Computed values

MoOF* → MoF* + O* on Mo(111) by harmonic transition-state theory on r2SCAN+rVV10//rev-vdW-DF2 (remark: the same calculation in rev-vdW-DF2 missed its lab check on barriers) -> log10 k_fwd (s⁻¹) at 200 °C 3.7, log10 k_fwd (s⁻¹) at 300 °C 5.4, log10 k_fwd (s⁻¹) at 400 °C 6.5, log10 of the reverse rate constant in s⁻¹ at 300 °C, per site at unit coverages 6.8
gas-phase reaction Zr(NEt2)(OMe)3 → Zr(NHEt)(OMe)3 + C2H4 by r2SCAN-D4//PBE0-D3(BJ) (remark: not checked against measurements) -> enthalpy of reaction at 298 K 84.4 kJ mol⁻¹
LaLuO3 crystallized in a perovskite lattice, (001) epitaxial film at a biaxial misfit strain of +3%, P21/m phase, pseudocubic axes chosen so that a ≤ b by r2SCAN+rVV10 (remark: not checked against measurements) -> cell length a 4.275 Å, lattice parameter b 4.275 Å, unit-cell edge length c 4.060 Å, volume per formula unit 74.14 Å^3, average inter-octahedral bond angle at the shared anions 142.6 degrees, largest absolute difference between a cell angle and 90° 1.9 degrees
tetragonal Cu2Sc (space group I4/mmm, no. 139) by PBEsol + Boltzmann transport with electron-phonon scattering (remark: the same calculation in r2SCAN missed its lab check) -> ρ_a(295 K), phonon-limited 11.2 micro-ohm cm, ρ_ph along the c axis at 295 K 13.6 micro-ohm cm, phonon-limited ρ (295 K, from direction-averaged σ) 11.9 micro-ohm cm, carrier mean free path of the electrons at 295 K, as the ρλ product over the electron-phonon resistivity 11.3 nm
Te-doped GaN (P63mc, 2.08% of N sites substituted, 9.2×10²⁰ cm⁻³), neutral dopants arranged periodically, fixed undoped r2SCAN cell, without spin-orbit interaction by LAK on r2SCAN geometries (remark: not checked against measurements) -> E_F − E_CBM of the pure host at equal electron concentration with a homogeneous compensating background charge 1.137 eV
Si4O5N2/Si(001), Si dangling bond (backed by three Si, a model of the Pb1 centre) near the interface, 1.0 Å into the Si from interface 2, total charge 0, reaction: among the atoms of Si-F + H2O, a step that breaks Si-F and Si-O and forms Si-O and Si-F by HSE (remark: one path at one site in one model; not checked against measurements) -> reaction energy, ΔE 0.85 eV
regular-density glassy SiO2 (structure created by bond switching), one H2 molecule, single-cell bottleneck in a ring containing 8 silicon and 8 oxygen atoms, center-to-nearest-atom distance 2.12 Å in the pristine glass, closest approach 2.41 Å between H and O, evaluated at the transition state by r2SCAN+rVV10 (remark: the glass is a bond-switching model) -> net AIM charge on the molecule 0.00 e, bond distance within the molecule 0.739 Å, Δr_max of the host atoms 0.31 Å, strain energy E_strain of the host glass 0.13 eV
vacant O site near the boundary between non-crystalline HfO2 and non-crystalline In2O3, 1.6 Å into the amorphous In2O3 from interface 2, total charge 0, reaction: the O vacancy + H2 → 2 H on its cations by r2SCAN + transition-state theory with a kT/h prefactor (remark: one path at one site in one model; may include a change elsewhere in the stack; not checked against measurements) -> base-10 logarithm of the reverse rate constant (s⁻¹) including zero-point energy at 125 °C 4.0, base-10 logarithm of the reverse rate constant (s⁻¹) including zero-point energy at 400 °C 7.9
bare (100) face of TiN, inhibitor layer of hexamethyldisilazane (bound by SiMe3(NHSiMe3) → Si2C6H18N* + ½ H2), lateral cell area: 1.78 nm² by rev-vdW-DF2//r2SCAN+rVV10 (remark: r2SCAN+rVV10 missed its lab check on layers' densities and losses; its electronic state is in doubt) -> incremental reaction energy per molecule from 0 to 0.6 molecules per nm² -0.62 eV, incremental reaction energy per molecule from 0.6 to 1.1 molecules per nm² -0.84 eV, incremental reaction energy per molecule from 1.1 to 1.7 molecules per nm² -0.98 eV, incremental reaction energy per molecule from 1.7 to 2.2 molecules per nm² 1.80 eV
H-containing amorphous SiBCN (8 at.% H, simulated as Si28B24N54C8H10), reaction B-N + H2 → B-H + H-N of one molecule with one B-N bond, at one 1.44 Å bond picked for a low product, with the attacked B bonded to 2 N and 1 C, and the leaving N to 1 H and 2 B at angles of 104° and 114° to the bond by rev-vdW-DF2 on r2SCAN+rVV10 geometries (remark: the same calculation in r2SCAN+rVV10 missed its lab check on reaction energies; the glass is a bond-switching model; this glass's gap and easiest reactions may be those of defects) -> product-state energy with the free molecule plus empty glass as the zero of energy (negative = more stable) -1.42 eV
c-Si, substitutional nickel (NiSi), ground-state structure at each charge state q by DD-r2SCAN (remark: the spin is unsure) -> relaxation volume ΔV_rel of the -2 charge state, Fermi energy at the valence band edge -6.2 Å^3, relaxation volume (charge state -2, electron reservoir at the CBM) -0.8 Å^3, biaxial strain coefficient of the defect formation energy ((001) plane, tensile positive), lowest value over all orientations, charge state -2, Fermi energy at the valence-band edge 11 meV/%, upper bound over defect orientations of the formation energy change per unit tensile biaxial strain in the (001) plane, charge -2, Fermi level at VBM 68 meV/%, lowest slope of formation energy vs. tensile strain among defect orientations, uniaxial stress along [110], charge -2, Fermi level at the valence band maximum -38 meV/%, formation energy change per unit tensile strain under [110] uniaxial stress, highest value over orientations, q = -2, E_F at the valence band maximum 48 meV/%
self-trapped holes (a peroxide at charge +2) in amorphous In-Ga-Zn oxide (In:Ga:Zn = 4:1:1), on atoms within a few Å of an O site at the top of the valence band, originally bonded to Zn at 1.91 Å, Zn at 1.91 Å, In at 2.12 Å by DD-PBE0 (remark: a learned potential made the glass; not checked against measurements, and a related check on crystals missed; a single hole may be bound too weakly; one site in one model) -> effective Hubbard correlation energy U of the defect -0.64 eV
cubic Cu2O (space group Pn-3m, no. 224), hydrogen–hydrogen defect pair (H_i–H_i), charge 0, atom: Cu with 2 O at 1.84 to 1.85 Å, 3.2 Å from the defect by r2SCAN ΔSCF (remark: such values missed their lab check, which had only other elements) -> Cu 2p core-level shift (CLS) referenced to the ideal bulk crystal -0.11 eV, initial-state Cu 2p binding-energy shift with respect to the pristine crystal -0.22 eV, final-state relaxation contribution to the Cu 2p BE shift from the perfect-lattice value 0.11 eV
elementary step SiFI2* → SiFI* + I* on the Si-terminated (011) surface of MnP-type RhSi (axes b < a < c) by r2SCAN+rVV10//rev-vdW-DF2 (remark: the same calculation in rev-vdW-DF2 missed its lab check; no saddle was found on the path) -> maximum energy along the proposed reaction path, relative to the adsorbed reactant 0.00 eV
Cu5Sn2S7 (space group C2), r2SCAN structure, axes b < c < a by r2SCAN+SOC -> ⟨v_F⟩ 3.03 ×10⁵ m/s
LuRh3B2 (space group P6/mmm), r2SCAN structure by r2SCAN+SOC + Boltzmann transport with a constant relaxation time (remark: the same calculation in r2SCAN missed its lab check on Hall coefficients for a constant mean free path; may not be converged; so anisotropic that a polycrystal's value can lie far from the mean) -> ordinary Hall effect (OHE) coefficient in a weak a-axis magnetic field at 295 K (negative for electrons) 1.90 ×10⁻¹⁰ m³/C, ordinary weak-field Hall coefficient at 295 K with the field along the c axis (negative for electron-like carriers) 0.577 ×10⁻¹⁰ m³/C, directional mean of the ordinary Hall coefficient for ω_cτ ≪ 1 at 295 K (R_H < 0 for electrons) 1.46 ×10⁻¹⁰ m³/C
amorphous InZnO_x (In/Zn = 1/3), H atom (neighbours Zn at 1.67 Å (which has 3 O), Zn at 1.71 Å (4 O); nearest O at 2.45 and 2.56 Å) at interstitial H (charge -1; as H on metal; nearest metals Zn at 1.7 Å, Zn at 1.7 Å, Zn at 2.5 Å, Zn at 2.7 Å and Zn at 2.8 Å) by r²SCAN (remark: such values missed their lab check, which had only other elements; a learned potential made the glass; usually not the lowest form at this charge) -> ²H quadrupolar coupling constant (C_Q) 0.054 MHz, electric field gradient asymmetry parameter 0.46
polar orthorhombic (Pca21) Hf0.5Zr0.5O2 with Al on 6.25% of the cation sites, Ga on 6.25% of the cation sites and compensating vacancies on 3.12% of the O sites, stress-free, one quasi-random Hf14Zr14Al2Ga2O62 cell by HSE06 on r2SCAN+rVV10 geometries (remark: not checked against measurements; the polar phase is strongly distorted) -> calculated electronic band gap (counting any defect levels) 5.48 eV
periodic bulk crystal of InF3 (space group R-3c), etch reaction InF3(s) + 3 Hhfac(g) → In(hfac)3(g) + 3 HF(g) by rev-vdW-DF2//r2SCAN+rVV10 (remark: only r2SCAN+rVV10 has a lab check's verdict) -> overall reaction energy per atom removed 1.35 eV
a 2-atom Mo cluster on bare C54-TiSi2(001), lowest form found, unreacted with the surface by r2SCAN+rVV10 (remark: this method missed its lab check; rests on an intact structure that is metastable against reacting with the surface; the thin slab distorts; the surface is metastable, as it has a lower form) -> E_b = [n E_adatom/slab − E_cluster/slab − (n − 1) E_slab]/n 0.39 eV, single-atom removal energy, referenced to an isolated adatom on the surface 0.78 eV, ΔE per atom relative to bulk metal 1.73 eV, E_b/n relative to isolated gas-phase atoms (positive = bound) 4.26 eV
a-InGaZnO (In:Ga:Zn = 5:1:3), O atom (bonded to 2 In and 2 Zn; 3.47 Å from the defect) at an O vacancy holding one H (charge -1; as H on metal; the missing O was bonded to 2 In, 1 Ga and 1 Zn; nearest metals Ga at 2.0 Å, In at 2.2 Å, In at 2.2 Å, Zn at 2.3 Å and In at 3.4 Å) by r²SCAN (remark: such values missed their lab check; a learned potential made the glass; it may ionize in a larger cell; metals trap two of the electrons, and in HSE06 such forms are almost never as stable as charge +1) -> ¹⁷O NMR quadrupolar coupling parameter C_Q 2.59 MHz, electric field gradient asymmetry parameter 0.60
the reaction NH3* → NH2* + H* on Rh(111) precovered with 6.0 NH per nm², 1.01 nm² cell by rev-vdW-DF2 -> N-H bond length in the transition state (breaking bond) 1.74 Å, magnitude of the TS imaginary frequency with the slab atoms held fixed 460 cm^-1, net adsorbate charge at the transition state from Bader analysis -0.22 e, ZPE correction to E_a,fwd -0.23 eV
gaseous ReS3, name: rhenium trisulfide by ωB97M-V//ωB97X-D3(BJ) (remark: spin-contaminated) -> ΔE_relax (cation, neutral geometry → cation geometry) -0.17 eV
H interstitial in an amorphous Ga-Zn mixed oxide (Ga:Zn = 2:1 by moles of metal), sample average by HSE06 (relaxed in HSE06) + transition-state theory with r2SCAN prefactors (remark: a learned potential made the glass; the activation energy is too high, to judge by measurements) -> log10(D [cm²/s]) (q = +1, T = 100 °C) -17.9, log10(D [cm²/s]) (q = +1, T = 200 °C) -14.4, log10(D [cm²/s]) (q = +1, T = 300 °C) -12.1, log10(D [cm²/s]) (q = +1, T = 400 °C) -10.6
alpha-Al2O3, phosphorus-on-aluminum substitution (PAl), charge -1, spin 1/2, about C3 symmetry, nucleus: P with 3 O at 1.88 to 1.90 Å, part of the defect and with the most spin by PBEsol on HSE06 geometries -> spin-up minus spin-down electron count in the atom's Voronoi cell 0.644 electrons
P42/nmc-phase HfO2 with 12.5% La and 6.25% Ti cation substitution, compensated by vacancies on 3.12% of the O sites, fully relaxed, single Hf26La4Ti2O62 SQS by r²SCAN (remark: not checked against measurements; the tetragonal cell is distorted, and is tetragonal only on average) -> mean optical dielectric constant 4.73
NbH3Cp2 adsorbed on Si-terminated NbSi2(10-12) by detailed balance with unit sticking on optB88-vdW//rev-vdW-DF2 (remark: the same calculation in rev-vdW-DF2 missed its lab check on binding energies) -> log10 k_des (s⁻¹) at 200 °C 1.7, log10 k_des (s⁻¹) at 300 °C 4.4, log10 k_des (s⁻¹) at 400 °C 6.3
(001)-oriented ferroelectric PbTiO3 film (P4mm) sandwiched between short-circuited nickel-terminated NiAl(001) electrodes, 17 cation planes thick, ending in PbO, CsCl-type NiAl strained to fit the film, abrupt single-domain model, at the interface that the polarization points away from by r2SCAN+rVV10 (remark: not checked against measurements) -> interface distance d from the film's terminal cations to the electrode's first atomic layer 2.41 Å, vertical buckling in the electrode's terminating layer at the interface 0.23 Å, Bader charge summed over the near half of the electrode, per interface area 1.98 e/nm², ⟨q_Bader⟩ of the film's outermost O atoms -1.18 e, height of the film's outermost O atom relative to its last cation plane 0.47 Å
monoclinic (P21/c) ZrO2 with Ga on 3.12% of the cation sites, Sc on 3.12% of the cation sites and compensating vacancies on 1.56% of the O sites, stress-free, one quasi-random Zr30GaScO63 cell by HSE (remark: not checked against measurements) -> shortest axis of the pseudocubic unit cell 5.151 Å, intermediate pseudocubic lattice parameter 5.186 Å, longest pseudocubic axis 5.306 Å
(001)-oriented ferroelectric BaTiO3 film (P4mm) sandwiched between short-circuited ruthenium-terminated RuAl(001) electrodes, t_FE = 17 cation layers, BaO-terminated, RuAl (CsCl type) strained to the FE lattice, sharp interfaces, single domain, layer index starting at the interface at the tail of P by r2SCAN+rVV10 (remark: not checked against measurements; the electrode is strained by up to 5.9%) -> avg. cation Bader charge, cation plane no. 7 1.56 e, avg. cation Bader charge, cation plane no. 8 2.29 e, avg. cation Bader charge, cation plane no. 9 1.56 e, avg. cation Bader charge, cation plane no. 10 2.29 e, avg. cation Bader charge, cation plane no. 11 1.56 e, avg. cation Bader charge, cation plane no. 12 2.29 e
H3O⁺-assisted hydrolysis of Si(OH)3–OSiH3 (a cluster mimicking SiO2) at the Si–O bond in water, 2 additional explicit water molecules, 1 M etchant, associative mechanism by ωB97M-V/C-PCM//B3LYP-D4 (remark: this method missed its lab check; the change with temperature is unreliable; probably too high, as the hydronium must stay beside the bond) -> log₁₀(k_TST/s⁻¹) per bond (80 °C, [etchant] = 1 M) 0.3, log₁₀(k_TST/s⁻¹) per bond (160 °C, [etchant] = 1 M) 1.0
the aqueous cleavage of the In-N bond of In(OH)2(H2O)-NHIn(OH)2(H2O) (a cluster model of InN) by HCl, 3 further explicit waters, etchant at 1 mol/L, its parts already together, a path on which the metal first binds the new group by LC-ωPBE-D3(BJ)/SMD//B3LYP-D4 (remark: this method missed its lab check; the change with temperature is unreliable; the metal has fewer neighbors than in many solids, so may react far more easily than its film; the metal may hold too few waters; ωB97M-V's barriers on metals are below measured ones; forms with a further bridge, which can be much lower, were left out) -> log10 of the reaction rate per bond in 1/s from the Eyring equation at 80 °C with the preassociated etchant complex at 1 M 3.9